First-principles data

gaseous LuBr2⁺, singlet, cation of: lutetium dibromide; ωB97X-D3(BJ); Hirshfeld charge of the lutetium atom: 1.19 e; q$_{Hirshfeld}$ per Br atom: -0.10 e
gaseous LuOF, name: fluorooxolutetium; ωB97X-D3(BJ); Hirshfeld charge of the lutetium atom: 1.03 e; Hirshfeld charge of the oxygen atom: -0.64 e; Hirshfeld charge of the fluorine atom: -0.39 e
gaseous LuCl3⁻, doublet, anion of: lutetium trichloride; ωB97X-D3(BJ); Hirshfeld charge of the lutetium atom: 0.17 e; q$_{Hirshfeld}$ per Cl atom: -0.39 e; Hirshfeld ρ$_{s}$(Lu): 0.92; Hirshfeld spin population ρ$_{spin}$ of each Cl: 0.03
gaseous LuH2, name: lutetium dihydride; ωB97X-D3(BJ); Hirshfeld charge of the lutetium atom: 0.52 e; q$_{Hirshfeld}$ per H atom: -0.26 e; Hirshfeld ρ$_{s}$(Lu): 0.92; Hirshfeld spin population ρ$_{spin}$ of each H: 0.04